DFT results

triclinic ReTa₈Ga₇F₄₈ (space group P1) / DFT (r2SCAN) (remark: the magnetic order is undecided) / net magnetic moment μ 0.06 μB per atom
Ta2NbN (space group P4/nmm), (001) surface / DFT (r2SCAN) / γ_surf 1.52 J/m²
hexagonal AlInO₃ (space group P6₃/mmc) / hybrid DFT (HSE06) / computed direct gap E_g^dir 4.44 eV
orthorhombic CdBaSe₂ (space group Pnma), missing Se atom (v_Se) / the study of a defect in DD-RSH-CAM (with r2SCAN+rVV10's lattice and size correction) / depth of the deepest CTL from the closest band edge (DD-RSH-CAM functional) 0.81 eV / E_C − E_D of the anion vacancy (DD-RSH-CAM) 0.81 eV
monoclinic SnSe₅ (space group C2/m), Se self-interstitial (Seᵢ) / r2SCAN+rVV10, against HSE06's band edges / donor ionization energy ΔE_D from the conduction band edge 0.12 eV / min(E_T − E_V, E_C − E_T) for the deepest defect level 0.12 eV
tetragonal PdZr₂Sb₃(001) slab (space group P4̄m2) / DFT (r2SCAN) / r²SCAN ΔE_ads(F) -0.993 eV
triclinic SnRb₂O₂ (space group P1̄) / hybrid DFT (HSE06) / computed direct gap E_g^dir 2.26 eV
quadruple perovskite CaCu3Mn4O12 (space group Im-3) / DFT (r2SCAN) / net magnetic moment μ 0.45 μB per atom
tetragonal Al₆MoTi (space group P4/mmm), interstitial I atom (Iᵢ) / DFT (r2SCAN) / net spin moment change of the simulation cell after inserting one iodine atom 1.97 μ_B
CaMg7Ga16Si8As32 (space group I-42m) / r2SCANh / computed band gap including spin-orbit coupling 1.54 eV / crystal density 4.42 g/cm^3 / energy relative to the most stable decomposition products 38 meV/atom
awaruite (Ni₃Fe) / DFT (r2SCAN) / elastic shear modulus 105 GPa / Young's modulus (Y) 270 GPa
orthorhombic BiNi₂La₂ (space group Cmmm) / DFT (r2SCAN) / computed bandgap energy 0.00 eV
hexagonal GaRhTa (space group P6̄2m) / DFT (r2SCAN) / bulk modulus K 219 GPa
orthorhombic CuPd₂Ta (space group Pmmn), interstitial He atom (Heᵢ) / DFT (r2SCAN) (remark: in a cell of 16 atoms) / binding energy of a single interstitial He atom -3.91 eV / effective volume of one added helium atom 9.1 Å³
Na3CuSe2 (space group R-3c) / hybrid DFT (HSE06) / computed bandgap energy 2.89 eV
orthorhombic Ta₂ZrB₄ (space group Immm) / DFT (r2SCAN) / crystal density 10.91 g/cm^3 / energy relative to the most stable decomposition products 28 meV/atom / atomisation energy per atom 7.52 eV atom⁻¹ / DOS(E_F) 0.14 per eV per atom
monoclinic CuAsTe (space group C2/m) / r2SCAN+rVV10 / net magnetic moment μ 0.00 μB per atom
monoclinic Pd₂BaS₄ (space group P2₁/m) / DFT (r2SCAN) / elastic shear modulus 21 GPa / Young's modulus (Y) 56 GPa
trigonal YBaNaF₆ (space group P3) / derived from HSE06, and from the study of self-trapping (r2SCAN, with the carrier's self-interaction removed), with any spin-orbit correction / computed bandgap with any SOC correction, minus the depth of the hole polaron level 4.56 eV
FeB-type titanium monosilicide(211) slab / DFT-PBEsol / work function 4.12 eV
triclinic Sb₈Se₉S₃ (space group P1̄), Cr substitutional on Sb (Cr_Sb) / the study of a defect (r2SCAN+rVV10, against HSE06's band edges) / defect formation energy at mid-gap under the most favorable growth conditions 1.14 eV
Cu8Ti15SbO40 (space group P1) / hybrid DFT (HSE06) / volume per atom 10.7 Å3/atom
diopside (calcium magnesium metasilicate) (space group C2/c), (110) face / DFT (r2SCAN) / semilocal EA 1.78 eV / ionization energy (IE) calculated with a semilocal XC functional 7.75 eV
tetragonal AlCo₂(103) slab (space group P4/mmm) / DFT (r2SCAN) / work function 4.85 eV
monoclinic PbIBr₂ (space group C2/m) / G₀W₀@r2SCAN / bandgap calculated with G0W0 3.32 eV
orthorhombic CuCa₂Si₃ (space group Fmmm) / DFT (r2SCAN) / bulk modulus K 73 GPa
Zr3Cu4Ge6 (space group I4/mmm) / DFT (r2SCAN) / volume per atom 16.0 Å3/atom
rhombohedral GaInMg₃O₆ (space group R3m) / HSE06 with spin-orbit coupling / computed bandgap energy 3.79 eV
C14 Laves phase Cu₃Mg₂Si(101̄2) slab / DFT (r2SCAN) / adsorption energy of the undissociated H₂ molecule with the r²SCAN meta-GGA -0.08 eV
monoclinic Ni₇Fe₅(312) slab (space group C2/m) / DFT (r2SCAN) / r²SCAN ΔE_ads(C) 2.62 eV
tetragonal SnZn₂SiAs₄(100) slab (space group I4̄) / r2SCAN+rVV10 / γ_surf 0.93 J/m²
tetragonal ZnRu₂Np (space group P4/mmm) / DFT (r2SCAN) / average energy of a set of vacancies 1.44 eV